crystal  space group  functional  volume [Å³ per atom]
ReAg6Br12  R-3  r2SCAN+rVV10  27
YbCN2  Pnma  r2SCAN  14
AlZnAgY  F-43m  r2SCAN  19
Rh6V3Zr  P21/m  r2SCAN  14
OsTl2Cl2F4  C2/m  r2SCAN  22
PbNaCs2P2  Ibam  r2SCAN+rVV10  32
CeTl4Te4  C2/m  r2SCAN+rVV10  35
Fe2SrF6  C2/m  r2SCAN+U  15